Calculated properties

| compound | case | theory | remark | NQCC C_Q for ¹⁷O [MHz] | EFG tensor asymmetry |
|---|---|---|---|---|---|
| InGaZnO4 in a low-density amorphous state at 5.53 g/cm³ | O atom (bonded to 2 In and 2 Ga; to 1 In and 2 Ga without the defect; 2.83 Å from the defect) at interstitial H (charge -1; as a hydroxyl; nearest metals Ga at 2.4 Å, Ga at 2.5 Å, Zn at 2.5 Å, Zn at 2.7 Å and In at 2.9 Å) | DFT (r2SCAN) | such values missed their lab check; a learned potential made the glass; metals trap two of the electrons, and in HSE06 such forms are almost never as stable as charge +1; includes a lasting rearrangement of the glass; the sign means little, as η is near 1 | 2.50 | 0.90 |